Relaxed structures from a DFT study of the ligand transfer F* + AlCl(CH3)2 → Cl* + AlF(CH3)2, which hands Cl to a top Pb atom (originally bonded to 7 F) on β-PbF2(111)

They can include metastable forms and reference structures, such as a clean host or a free molecule. Learned potentials proposed many of the starting structures, and made any amorphous part.

A slab (54 F and 27 Pb atoms), relaxed in r2SCAN+rVV10 with the first 18 atoms held:
81
Lattice="12.4969 0 0 6.2484 10.8226 0 0 0 25" pbc="T T F"
F 4.166 0.001 6.001
F 8.331 0.001 6
F 12.496 0.004 6
F 2.083 3.609 6.001
F 6.249 3.609 6
F 10.413 3.61 6.001
F 4.167 7.217 6
F 8.331 7.219 6
F 12.497 7.216 6.001
Pb 4.162 2.405 6.655
Pb 8.329 2.406 6.654
Pb 12.493 2.402 6.655
Pb 6.244 6.012 6.654
Pb 10.411 6.012 6.655
Pb 14.575 6.012 6.655
Pb 8.329 9.618 6.656
Pb 12.495 9.621 6.654
Pb 16.66 9.619 6.654
F 2.083 1.206 7.548
F 6.247 1.202 7.548
F 10.415 1.206 7.547
F 4.165 4.811 7.546
F 8.331 4.811 7.547
F 12.498 4.812 7.548
F 6.248 8.421 7.545
F 10.414 8.421 7.547
F 14.579 8.419 7.548
F 4.162 2.404 9.111
F 8.325 2.404 9.111
F 12.496 2.403 9.114
F 6.247 6.014 9.112
F 10.415 6.012 9.112
F 14.578 6.014 9.111
F 8.331 9.621 9.113
F 12.498 9.622 9.113
F 16.659 9.622 9.112
Pb 2.086 1.206 10.02
Pb 6.252 1.205 10.021
Pb 10.417 1.2 10.021
Pb 4.164 4.815 10.025
Pb 8.329 4.81 10.02
Pb 12.494 4.811 10.021
Pb 6.248 8.418 10.023
Pb 10.411 8.419 10.023
Pb 14.575 8.419 10.018
F 8.327 0.002 10.934
F 12.494 0 10.93
F 2.085 3.609 10.932
F 6.248 3.608 10.931
F 10.411 3.609 10.929
F 8.332 7.218 10.928
F 12.496 7.214 10.93
F 16.659 7.212 10.932
F 10.41 10.821 10.933
F 2.082 1.208 12.496
F 6.244 1.201 12.495
F 10.413 1.205 12.493
F 4.168 4.805 12.493
F 8.326 4.814 12.493
F 12.498 4.807 12.493
F 6.245 8.417 12.491
F 10.419 8.416 12.493
F 14.576 8.421 12.496
Pb 0.001 0.001 13.387
Pb 4.163 0.004 13.388
Pb 8.327 0 13.388
Pb 6.244 3.612 13.389
Pb 10.411 3.605 13.384
Pb 14.576 3.609 13.388
Pb 8.331 7.212 13.387
Pb 12.493 7.218 13.386
Pb 16.659 7.22 13.388
F 4.164 2.403 14.037
F 8.329 2.41 14.029
F 12.496 2.405 14.034
F 6.248 6.011 14.038
F 10.409 6.013 14.032
F 14.582 6.015 14.03
F 8.33 9.623 14.029
F 12.496 9.619 14.036
F 16.66 9.618 14.032

A slab (1 Al, 2 C, 1 Cl, 54 F, 6 H and 27 Pb atoms), relaxed in r2SCAN+rVV10 with the first 18 atoms held:
91
Lattice="12.4969 0 0 6.2484 10.8226 0 0 0 25" pbc="T T F"
F 4.166 0.001 6.001
F 8.331 0.001 6
F 12.496 0.004 6
F 2.083 3.609 6.001
F 6.249 3.609 6
F 10.413 3.61 6.001
F 4.167 7.217 6
F 8.331 7.219 6
F 12.497 7.216 6.001
Pb 4.162 2.405 6.655
Pb 8.329 2.406 6.654
Pb 12.493 2.402 6.655
Pb 6.244 6.012 6.654
Pb 10.411 6.012 6.655
Pb 14.575 6.012 6.655
Pb 8.329 9.618 6.656
Pb 12.495 9.621 6.654
Pb 16.66 9.619 6.654
F 2.082 1.202 7.534
F 10.408 1.208 7.541
F 8.332 4.814 7.548
F 6.253 1.202 7.551
F 4.173 4.814 7.55
F 12.489 4.815 7.555
F 6.25 8.415 7.558
F 10.411 8.415 7.559
F 14.581 8.423 7.621
F 4.122 2.384 9.074
F 8.324 2.431 9.095
F 12.541 2.388 9.068
F 6.259 6.007 9.093
F 10.404 6.008 9.093
F 14.575 5.958 9.127
F 12.456 9.63 9.139
F 16.706 9.645 9.133
F 8.332 9.666 9.075
Pb 2.077 1.2 9.946
Pb 6.247 1.18 10.007
Pb 10.416 1.19 9.986
Pb 4.146 4.816 9.992
Pb 8.331 4.815 10.008
Pb 12.512 4.811 10.004
Pb 6.236 8.438 10.003
Pb 10.421 8.43 10.008
Pb 14.576 8.438 10.298
F 8.336 0.202 10.789
F 4.36 7.101 10.823
F 12.281 7.086 10.854
F 4.094 0.018 11
F 0.053 0.05 10.962
F 2.071 3.539 11.003
F 6.275 3.627 10.955
F 10.401 3.627 10.973
F 8.332 7.201 10.986
F 14.575 6.712 12.213
F 13.113 9.243 12.195
F 16.084 9.283 12.238
F 6.222 1.237 12.509
F 10.368 1.216 12.493
F 4.172 4.788 12.525
F 8.35 4.804 12.526
F 12.479 4.843 12.549
F 6.232 8.375 12.536
F 2.171 1.259 12.561
F 10.434 8.388 12.551
Pb 4.231 7.167 13.222
Pb 12.443 7.186 13.221
Pb 4.106 0.046 13.329
Pb 12.453 0.016 13.339
Pb 8.377 0.079 13.257
Pb 2.097 3.542 13.326
Pb 6.27 3.604 13.368
Pb 10.387 3.627 13.385
Pb 8.328 7.2 13.393
F 12.604 2.335 13.877
F 6.292 5.968 13.925
F 8.333 9.751 13.89
F 4.068 2.356 14.03
F 8.33 2.449 13.969
F 10.378 5.991 13.98
F 16.616 10.758 15.078
H 6.036 8.369 15.239
Cl 14.705 8.405 15.485
C 5.595 8.461 16.239
Al 16.465 9.567 16.346
H 5.453 7.439 16.602
H 6.376 8.908 16.866
H 8.714 0.132 17.887
C 15.882 10.378 18.017
H 10.386 0.239 18.423
H 15.682 9.631 18.79

A slab (1 Al, 2 C, 1 Cl, 54 F, 6 H and 27 Pb atoms), relaxed in r2SCAN+rVV10 with the first 18 atoms held:
91
Lattice="12.4969 0 0 6.2484 10.8226 0 0 0 25" pbc="T T F"
F 4.166 0.001 6.001
F 8.331 0.001 6
F 12.496 0.004 6
F 2.083 3.609 6.001
F 6.249 3.609 6
F 10.413 3.61 6.001
F 4.167 7.217 6
F 8.331 7.219 6
F 12.497 7.216 6.001
Pb 4.162 2.405 6.655
Pb 8.329 2.406 6.654
Pb 12.493 2.402 6.655
Pb 6.244 6.012 6.654
Pb 10.411 6.012 6.655
Pb 14.575 6.012 6.655
Pb 8.329 9.618 6.656
Pb 12.495 9.621 6.654
Pb 16.66 9.619 6.654
F 2.078 1.204 7.542
F 6.252 1.202 7.542
F 10.414 1.205 7.551
F 4.166 4.819 7.55
F 8.334 4.812 7.552
F 12.494 4.814 7.552
F 6.246 8.419 7.556
F 10.413 8.415 7.551
F 14.583 8.418 7.556
F 4.164 2.4 9.085
F 8.316 2.414 9.108
F 12.507 2.412 9.109
F 6.256 5.996 9.111
F 10.411 6.013 9.118
F 14.57 5.995 9.113
F 8.352 9.631 9.108
F 12.473 9.631 9.107
F 16.661 9.629 9.123
Pb 2.083 1.203 9.994
Pb 6.244 1.202 9.993
Pb 10.412 1.196 10.034
Pb 4.164 4.824 10.007
Pb 8.329 4.809 10.025
Pb 12.496 4.808 10.026
Pb 6.23 8.416 10.04
Pb 10.413 8.42 10.021
Pb 14.595 8.415 10.04
F 4.165 7.198 10.8
F 0.018 0.02 10.881
F 8.309 0.019 10.884
F 10.413 10.82 10.946
F 6.253 3.608 10.951
F 10.413 3.598 10.953
F 14.571 3.608 10.95
F 8.325 7.212 10.959
F 12.499 7.212 10.956
F 2.049 1.177 12.494
F 6.28 1.177 12.495
F 10.411 1.151 12.503
F 4.161 4.834 12.508
F 8.345 4.802 12.509
F 12.486 4.807 12.509
F 10.409 8.414 12.507
F 6.22 8.461 12.508
F 14.604 8.461 12.508
Pb 8.23 0.048 13.371
Pb 0.097 0.054 13.372
Pb 6.252 3.605 13.388
Pb 10.41 3.606 13.393
Pb 14.574 3.613 13.39
Pb 8.328 7.217 13.392
Pb 12.496 7.213 13.391
Pb 10.411 10.811 13.391
Pb 4.169 7.106 13.453
F 4.164 2.397 13.955
F 8.315 2.397 14.029
F 12.511 2.4 14.021
F 6.244 5.986 13.954
F 10.413 6.01 14.001
F 14.583 5.991 13.979
F 8.341 9.638 14.026
F 12.481 9.637 14.021
F 16.661 9.676 14.43
Al 16.676 9.658 16.205
H 14.091 9.867 16.312
H 6.755 10.004 16.317
H 12.171 0.741 16.425
H 8.587 0.64 16.484
Cl 16.747 7.46 16.462
C 14.944 10.403 16.745
C 18.367 10.508 16.722
H 14.811 10.347 17.831
H 18.492 10.499 17.81

A slab (1 Al, 2 C, 1 Cl, 54 F, 6 H and 27 Pb atoms), relaxed in r2SCAN+rVV10 with the first 18 atoms held:
91
Lattice="12.4969 0 0 6.2484 10.8226 0 0 0 25" pbc="T T F"
F 4.166 0.001 6.001
F 8.331 0.001 6
F 12.496 0.004 6
F 2.083 3.609 6.001
F 6.249 3.609 6
F 10.413 3.61 6.001
F 4.167 7.217 6
F 8.331 7.219 6
F 12.497 7.216 6.001
Pb 4.162 2.405 6.655
Pb 8.329 2.406 6.654
Pb 12.493 2.402 6.655
Pb 6.244 6.012 6.654
Pb 10.411 6.012 6.655
Pb 14.575 6.012 6.655
Pb 8.329 9.618 6.656
Pb 12.495 9.621 6.654
Pb 16.66 9.619 6.654
F 2.079 1.2 7.535
F 6.251 1.201 7.541
F 10.416 1.204 7.549
F 4.168 4.816 7.545
F 8.333 4.814 7.553
F 12.493 4.813 7.554
F 6.249 8.421 7.553
F 10.411 8.416 7.556
F 14.581 8.42 7.552
F 4.16 2.408 9.088
F 8.322 2.411 9.106
F 12.509 2.418 9.113
F 6.24 6.005 9.112
F 10.42 6.014 9.124
F 14.575 6.004 9.114
F 8.344 9.623 9.112
F 12.485 9.621 9.112
F 16.656 9.614 9.124
Pb 2.084 1.199 9.977
Pb 6.251 1.205 10.001
Pb 10.406 1.201 10.031
Pb 4.169 4.815 10.006
Pb 8.33 4.811 10.03
Pb 12.491 4.815 10.037
Pb 6.24 8.414 10.033
Pb 10.414 8.413 10.032
Pb 14.585 8.421 10.037
F 0.027 0.011 10.88
F 8.308 0.03 10.895
F 6.265 3.603 10.927
F 10.389 3.587 10.936
F 4.158 7.19 10.894
F 10.41 10.816 10.934
F 14.576 3.607 10.954
F 8.316 7.226 10.954
F 12.512 7.223 10.993
F 10.421 1.136 12.491
F 2.053 1.192 12.468
F 6.286 1.185 12.487
F 12.413 4.744 12.498
F 4.239 4.831 12.492
F 8.338 4.826 12.505
F 10.404 8.407 12.508
F 6.201 8.462 12.5
F 14.682 8.518 12.494
Pb 0.09 0.041 13.343
Pb 8.25 0.052 13.383
Pb 2.066 3.57 13.357
Pb 6.254 3.625 13.391
Pb 10.414 3.611 13.406
Pb 4.132 7.126 13.38
Pb 8.319 7.215 13.413
Pb 12.495 7.239 13.423
Pb 10.414 10.817 13.372
F 14.569 5.966 13.556
F 12.472 9.648 13.93
F 4.17 2.402 13.953
F 8.308 2.4 14.014
F 12.507 2.386 14.036
F 6.249 5.994 14.029
F 10.407 6.012 14.019
F 8.342 9.646 14.015
F 16.745 9.751 14.45
Cl 14.916 8.004 16.038
H 5.916 7.632 16.111
Al 16.587 9.457 16.198
H 8.91 0.786 16.474
H 6.637 9.195 16.481
C 5.765 8.559 16.677
H 10.583 1.08 16.922
C 9.777 0.339 16.974
H 5.811 8.287 17.735
H 9.506 0.246 18.03

A slab (1 Cl, 53 F and 27 Pb atoms), relaxed in r2SCAN+rVV10 with the first 18 atoms held:
81
Lattice="12.4969 0 0 6.2484 10.8226 0 0 0 25" pbc="T T F"
F 4.166 0.001 6.001
F 8.331 0.001 6
F 12.496 0.004 6
F 2.083 3.609 6.001
F 6.249 3.609 6
F 10.413 3.61 6.001
F 4.167 7.217 6
F 8.331 7.219 6
F 12.497 7.216 6.001
Pb 4.162 2.405 6.655
Pb 8.329 2.406 6.654
Pb 12.493 2.402 6.655
Pb 6.244 6.012 6.654
Pb 10.411 6.012 6.655
Pb 14.575 6.012 6.655
Pb 8.329 9.618 6.656
Pb 12.495 9.621 6.654
Pb 16.66 9.619 6.654
F 6.252 1.201 7.539
F 2.073 1.209 7.551
F 10.417 1.205 7.559
F 4.158 4.817 7.55
F 8.339 4.81 7.558
F 12.494 4.814 7.551
F 6.249 8.421 7.597
F 10.418 8.415 7.558
F 14.579 8.416 7.56
F 4.207 2.38 9.074
F 8.287 2.39 9.073
F 12.494 2.439 9.094
F 6.256 5.955 9.131
F 10.419 6.009 9.088
F 14.55 5.997 9.092
F 8.382 9.638 9.135
F 16.629 9.638 9.124
F 12.489 9.666 9.074
Pb 2.081 1.186 10.009
Pb 6.252 1.2 9.951
Pb 10.399 1.174 9.995
Pb 4.178 4.818 10.009
Pb 8.308 4.804 10.001
Pb 12.491 4.814 10.004
Pb 10.409 8.439 10.002
Pb 14.597 8.444 9.997
Pb 6.245 8.428 10.297
F 12.499 0.236 10.813
F 16.446 7.085 10.829
F 8.274 0.032 10.929
F 8.581 7.07 10.896
F 4.225 0.004 11
F 6.272 3.554 11.004
F 10.415 3.604 10.996
F 14.53 3.635 10.961
F 12.501 7.216 10.996
F 17.266 9.27 12.092
F 6.266 6.735 12.208
F 7.713 9.244 12.197
F 10.448 1.177 12.545
F 2.132 1.268 12.516
F 4.134 4.735 12.518
F 12.466 4.826 12.543
F 14.616 8.407 12.549
F 6.065 1.305 12.559
F 8.354 4.87 12.562
F 10.376 8.368 12.56
Pb 8.389 7.181 13.208
Pb 4.188 0.072 13.332
Pb 12.404 0.062 13.258
Pb 6.195 3.547 13.334
Pb 16.565 7.26 13.256
Pb 10.415 3.63 13.384
Pb 14.554 3.621 13.37
Pb 12.477 7.201 13.384
Pb 14.591 10.813 13.376
F 8.21 2.375 13.887
F 12.474 2.415 13.941
F 14.558 6.025 13.936
F 12.463 9.739 13.893
F 10.43 6.002 13.997
F 4.23 2.365 14.11
Cl 16.623 9.659 15.17

A slab (1 Al, 2 C, 1 Cl, 54 F, 6 H and 27 Pb atoms), relaxed in r2SCAN+rVV10 with the first 18 atoms held:
91
Lattice="12.4969 0 0 6.2484 10.8226 0 0 0 25" pbc="T T F"
F 4.166 0.001 6.001
F 8.331 0.001 6
F 12.496 0.004 6
F 2.083 3.609 6.001
F 6.249 3.609 6
F 10.413 3.61 6.001
F 4.167 7.217 6
F 8.331 7.219 6
F 12.497 7.216 6.001
Pb 4.162 2.405 6.655
Pb 8.329 2.406 6.654
Pb 12.493 2.402 6.655
Pb 6.244 6.012 6.654
Pb 10.411 6.012 6.655
Pb 14.575 6.012 6.655
Pb 8.329 9.618 6.656
Pb 12.495 9.621 6.654
Pb 16.66 9.619 6.654
F 4.167 4.818 7.547
F 8.329 4.812 7.547
F 12.499 4.813 7.548
F 2.081 1.201 7.554
F 6.25 1.2 7.553
F 10.414 1.199 7.557
F 6.243 8.421 7.556
F 10.413 8.423 7.553
F 14.585 8.42 7.557
F 4.163 2.417 9.101
F 8.342 2.43 9.102
F 12.481 2.429 9.104
F 6.266 6.004 9.105
F 10.413 6.001 9.087
F 14.56 6.004 9.106
F 8.334 9.603 9.107
F 12.493 9.604 9.107
F 16.661 9.623 9.122
Pb 2.097 1.2 10.021
Pb 6.233 1.2 10.021
Pb 10.414 1.192 10.029
Pb 4.164 4.808 10.018
Pb 8.33 4.809 9.997
Pb 12.494 4.809 9.999
Pb 6.238 8.422 10.033
Pb 10.412 8.432 10.007
Pb 14.586 8.422 10.032
F 10.412 10.793 10.771
F 0.02 0.007 10.888
F 8.307 0.007 10.89
F 6.277 3.636 10.901
F 14.549 3.636 10.902
F 4.164 7.186 10.885
F 10.412 3.588 10.976
F 8.307 7.225 10.977
F 12.52 7.223 10.978
F 10.414 1.108 12.52
F 2.116 1.257 12.512
F 6.213 1.255 12.512
F 4.165 4.744 12.504
F 8.308 4.799 12.516
F 12.518 4.796 12.517
F 10.414 8.412 12.522
F 6.168 8.458 12.52
F 14.658 8.458 12.522
Pb 0.066 0.035 13.4
Pb 8.261 0.036 13.399
Pb 10.412 3.593 13.399
Pb 6.337 3.657 13.375
Pb 14.486 3.654 13.376
Pb 4.163 7.14 13.402
Pb 8.325 7.213 13.401
Pb 12.501 7.214 13.401
Pb 10.413 10.705 13.447
F 8.341 2.416 14.011
F 12.485 2.416 14.015
F 6.252 6.002 14.036
F 10.412 6.005 13.965
F 14.574 6.002 14.036
F 8.347 9.605 14.002
F 12.479 9.604 14.001
F 4.164 2.504 14.391
Cl 16.663 9.614 15.035
F 4.171 0.405 15.895
Al 4.168 2.119 16.137
H 6.747 2.38 16.226
H 1.587 2.343 16.258
H 2.353 3.863 16.726
H 5.964 3.874 16.749
C 2.442 2.772 16.795
C 5.894 2.78 16.788
H 2.284 2.526 17.85
H 6.073 2.506 17.833

A slab (1 Al, 2 C, 1 Cl, 54 F, 6 H and 27 Pb atoms), relaxed in r2SCAN+rVV10 with the first 18 atoms held:
91
Lattice="12.4969 0 0 6.2484 10.8226 0 0 0 25" pbc="T T F"
F 4.166 0.001 6.001
F 8.331 0.001 6
F 12.496 0.004 6
F 2.083 3.609 6.001
F 6.249 3.609 6
F 10.413 3.61 6.001
F 4.167 7.217 6
F 8.331 7.219 6
F 12.497 7.216 6.001
Pb 4.162 2.405 6.655
Pb 8.329 2.406 6.654
Pb 12.493 2.402 6.655
Pb 6.244 6.012 6.654
Pb 10.411 6.012 6.655
Pb 14.575 6.012 6.655
Pb 8.329 9.618 6.656
Pb 12.495 9.621 6.654
Pb 16.66 9.619 6.654
F 6.254 1.201 7.527
F 4.167 4.818 7.527
F 12.499 4.809 7.55
F 2.076 1.202 7.553
F 10.416 1.195 7.567
F 8.325 4.808 7.551
F 6.241 8.426 7.567
F 10.411 8.423 7.551
F 14.59 8.425 7.565
F 4.159 2.404 9.098
F 8.345 2.424 9.109
F 12.489 2.425 9.111
F 6.27 6.017 9.108
F 10.409 6.011 9.089
F 14.553 6.013 9.106
F 8.343 9.606 9.111
F 12.482 9.6 9.105
F 16.664 9.623 9.135
Pb 2.09 1.209 10.03
Pb 6.244 1.204 10.003
Pb 10.414 1.188 10.043
Pb 4.163 4.808 10.004
Pb 8.317 4.803 10.009
Pb 12.501 4.805 9.999
Pb 6.234 8.427 10.043
Pb 10.41 8.427 10
Pb 14.592 8.427 10.047
F 0.027 0.017 10.912
F 8.307 0.015 10.9
F 6.264 3.618 10.868
F 14.55 3.634 10.875
F 4.166 7.19 10.897
F 10.42 10.786 10.876
F 10.412 3.589 10.982
F 8.313 7.225 10.981
F 12.512 7.226 10.973
F 6.173 1.215 12.446
F 4.136 4.741 12.448
F 10.399 1.113 12.539
F 2.171 1.256 12.51
F 8.266 4.775 12.52
F 12.549 4.798 12.521
F 6.161 8.451 12.539
F 10.427 8.474 12.522
F 14.657 8.465 12.536
Pb 0.084 0.051 13.427
Pb 8.243 0.057 13.426
Pb 6.29 3.631 13.402
Pb 10.405 3.589 13.389
Pb 14.521 3.696 13.396
Pb 4.171 7.118 13.425
Pb 8.308 7.215 13.389
Pb 12.496 7.217 13.382
Pb 10.453 10.729 13.399
F 10.41 6.013 13.913
F 8.311 2.441 13.999
F 12.483 2.441 13.991
F 6.265 5.978 14.003
F 14.546 5.995 14.007
F 8.354 9.591 13.987
F 12.462 9.601 14.002
Cl 16.66 9.621 15.025
F 5.398 1.597 15.135
F 4.075 3.833 15.134
H 2.149 1.289 15.165
C 2.583 1.444 16.16
Al 4.287 2.449 16.19
H 2.684 0.446 16.6
H 1.811 1.958 16.744
H 6.115 3.451 17.681
C 5.151 2.961 17.858
H 4.545 3.661 18.44
H 5.351 2.103 18.506

A slab (1 Cl, 53 F and 27 Pb atoms), relaxed in r2SCAN+rVV10 with the first 18 atoms held:
81
Lattice="12.4969 0 0 6.2484 10.8226 0 0 0 25" pbc="T T F"
F 4.166 0.001 6.001
F 8.331 0.001 6
F 12.496 0.004 6
F 2.083 3.609 6.001
F 6.249 3.609 6
F 10.413 3.61 6.001
F 4.167 7.217 6
F 8.331 7.219 6
F 12.497 7.216 6.001
Pb 4.162 2.405 6.655
Pb 8.329 2.406 6.654
Pb 12.493 2.402 6.655
Pb 6.244 6.012 6.654
Pb 10.411 6.012 6.655
Pb 14.575 6.012 6.655
Pb 8.329 9.618 6.656
Pb 12.495 9.621 6.654
Pb 16.66 9.619 6.654
F 2.078 1.203 7.544
F 6.253 1.201 7.543
F 4.166 4.817 7.543
F 10.414 1.202 7.552
F 8.334 4.813 7.554
F 12.494 4.814 7.555
F 6.246 8.421 7.552
F 10.413 8.416 7.554
F 14.582 8.42 7.552
F 4.164 2.406 9.092
F 8.321 2.421 9.109
F 12.503 2.42 9.109
F 6.255 5.999 9.108
F 10.412 6.013 9.118
F 14.57 5.998 9.11
F 8.346 9.62 9.109
F 12.479 9.621 9.108
F 16.661 9.621 9.12
Pb 2.079 1.202 10.006
Pb 6.249 1.202 10.005
Pb 10.413 1.193 10.03
Pb 4.164 4.813 10.005
Pb 8.328 4.81 10.025
Pb 12.496 4.81 10.026
Pb 6.238 8.423 10.029
Pb 10.413 8.42 10.025
Pb 14.587 8.423 10.03
F 0.016 0.011 10.863
F 8.312 0.011 10.863
F 6.26 3.615 10.937
F 14.565 3.615 10.937
F 4.164 7.195 10.863
F 10.412 10.809 10.936
F 10.412 3.593 10.964
F 8.317 7.223 10.963
F 12.508 7.223 10.963
F 10.413 1.125 12.504
F 2.094 1.211 12.493
F 6.235 1.21 12.493
F 4.164 4.796 12.493
F 8.337 4.816 12.516
F 12.488 4.815 12.516
F 10.413 8.411 12.515
F 6.18 8.457 12.503
F 14.646 8.457 12.502
Pb 0.058 0.035 13.398
Pb 4.164 0.003 13.389
Pb 8.27 0.035 13.398
Pb 2.084 3.606 13.389
Pb 6.244 3.607 13.389
Pb 10.413 3.606 13.397
Pb 4.164 7.147 13.397
Pb 8.327 7.216 13.397
Pb 12.496 7.216 13.397
F 4.164 2.406 14.036
F 8.316 2.4 14.028
F 12.509 2.4 14.029
F 6.235 6.004 14.029
F 10.412 6.014 14.017
F 14.59 6.005 14.029
F 8.332 9.636 14.029
F 12.494 9.635 14.03
Cl 16.661 9.62 15.072
